Crystal	Space group	System	Theory	Remark	Result
CdCl2-type CdBr2	No. 166	neutral cadmium vacancy, supercell size: 36 atoms	vdW-DF-cx	-	net magnetic moment of the simulation cell (spin only) 2 Bohr magnetons; max. atomic spin moment ms 0.236 Bohr magnetons
InAlS3	No. 161	tin-on-indium substitution, 1 out of 6	DFT (r2SCAN)	doubtful	net magnetic moment of the simulation cell (spin only) 0.249 Bohr magnetons; max. atomic spin moment ms 0.062 Bohr magnetons
Ru11Pt	No. 25	iron-on-ruthenium substitution (site 1 of 7), x_Fe = 4.55%	DFT (PBEsol)	doubtful	net magnetic moment of the simulation cell (spin only) 1.705 Bohr magnetons
cubic Li3Sb	-	neutral interstitial hydrogen atom, supercell size: 32 atoms	DFT (PBEsol)	doubtful	net magnetic moment of the simulation cell (spin only) 0.093 Bohr magnetons; max. atomic spin moment ms 0.012 Bohr magnetons
MgZn3O4	No. 8	manganese-on-zinc substitution (site 3 of 3), 1 out of 18	DFT (r2SCAN)	-	net magnetic moment of the simulation cell (spin only) 5 Bohr magnetons; max. atomic spin moment ms 3.973 Bohr magnetons
Sn2S3Se	P3m1	P substituting for S (site 1 of 3), 1 in 12	r2SCAN+rVV10	doubtful: the moment doesn't fit the electron count, so bands are partly filled on this k-mesh	net magnetic moment of the simulation cell (spin only) 0.580 Bohr magnetons; max. atomic spin moment ms 0.161 Bohr magnetons
ZnAl6SnN8	No. 6	neutral nitrogen vacancy (site 2 of 6), supercell size: 32 atoms	DFT (PBE)	doubtful	net magnetic moment of the simulation cell (spin only) 0.407 Bohr magnetons; max. atomic spin moment ms 0.037 Bohr magnetons
MgCdTe2	R3m	V substituting for Cd, 1 in 7	DFT (r2SCAN)	doubtful	net magnetic moment of the simulation cell (spin only) 3 Bohr magnetons; max. atomic spin moment ms 2.582 Bohr magnetons
ZrSiC2	No. 156	neutral carbon vacancy (site 3 of 6), supercell size: 36 atoms	r2SCAN+rVV10	doubtful: the moment doesn't fit the electron count, so bands are partly filled on this k-mesh	net magnetic moment of the simulation cell (spin only) 1.625 Bohr magnetons; max. atomic spin moment ms 0.141 Bohr magnetons
Sc2GeSiO7	No. 8	nitrogen-on-oxygen substitution (site 3 of 5), x_N = 4.76%	DFT-LDA	-	net magnetic moment of the simulation cell (spin only) 1 Bohr magnetons; max. atomic spin moment ms 0.676 Bohr magnetons
ZrTi3O8	No. 6	neutral native titanium interstitial, supercell size: 24 atoms	r2SCAN+rVV10	-	net magnetic moment of the simulation cell (spin only) 2 Bohr magnetons; max. atomic spin moment ms 0.679 Bohr magnetons
La2Si2O7	No. 11	bismuth-on-silicon substitution (site 2 of 2), x_Bi = 25%	vdW-DF-cx	-	net magnetic moment of the simulation cell (spin only) 1 Bohr magnetons; max. atomic spin moment ms 0.273 Bohr magnetons
ZnN4H8Br2	No. 12	silicon-on-nitrogen substitution, 1 out of 8	DFT (PBEsol)	-	net magnetic moment of the simulation cell (spin only) 1 Bohr magnetons; max. atomic spin moment ms 0.202 Bohr magnetons
RbAu	Pm-3m	Hg substituting for Au, 1 in 16	HSE03	doubtful	net magnetic moment of the simulation cell (spin only) 1 Bohr magnetons
Ga2AlN3	No. 8	carbon-on-nitrogen substitution (site 3 of 6), 1 out of 18	DFT (PBE)	doubtful: the moment doesn't fit the electron count, so bands are partly filled on this k-mesh	net magnetic moment of the simulation cell (spin only) 0.551 Bohr magnetons; max. atomic spin moment ms 0.117 Bohr magnetons
K5CuSb2	R-3m	Pb substituting for Cu, under +1.2% of biaxial strain in the (0001) plane (on the ordered crystal's own axes), 25% Pb	DFT (r2SCAN)	-	net magnetic moment of the simulation cell (spin only) 1 Bohr magnetons; max. atomic spin moment ms 0.171 Bohr magnetons
Zn5S4Te	No. 8	phosphorus-on-sulfur substitution (site 2 of 4), 1 out of 12	TPSS	doubtful	net magnetic moment of the simulation cell (spin only) 0.203 Bohr magnetons; max. atomic spin moment ms 0.037 Bohr magnetons
BaThBr6	No. 51	scandium-on-thorium substitution, 1 out of 4	rVV10	doubtful	net magnetic moment of the simulation cell (spin only) 0.439 Bohr magnetons; max. atomic spin moment ms 0.054 Bohr magnetons
GaAl3N4	No. 8	neutral nitrogen vacancy (site 1 of 4), -2.25% biaxial epitaxial strain on (001), i.e. {10-11} of the hexagonal parent, 32-atom simulation cell	DFT (PBEsol)	doubtful	net magnetic moment of the simulation cell (spin only) 0.121 Bohr magnetons; max. atomic spin moment ms 0.011 Bohr magnetons
NbFeSb half-Heusler	-	tungsten-on-niobium substitution, 1 out of 8	DFT (PBE)	doubtful	net magnetic moment of the simulation cell (spin only) 0.333 Bohr magnetons; max. atomic spin moment ms 0.097 Bohr magnetons
In3GaO6	R3	P substituting for O (site 1 of 2), 8.33% P	DFT (PBE)	-	net magnetic moment of the simulation cell (spin only) 1 Bohr magnetons; max. atomic spin moment ms 0.441 Bohr magnetons
BiSbBr6	R3	Pb substituting for Bi, 1 in 4	DFT-LDA	doubtful	net magnetic moment of the simulation cell (spin only) 0.000 Bohr magnetons; max. atomic spin moment ms 0.000 Bohr magnetons
ScAlN2	No. 160	neutral scandium vacancy, supercell size: 28 atoms	SCAN	-	net magnetic moment of the simulation cell (spin only) 3 Bohr magnetons; max. atomic spin moment ms 0.564 Bohr magnetons
InAlO3	No. 8	tin-on-indium substitution (4-fold site), x_Sn = 25%	WC	doubtful	net magnetic moment of the simulation cell (spin only) 0.344 Bohr magnetons; max. atomic spin moment ms 0.101 Bohr magnetons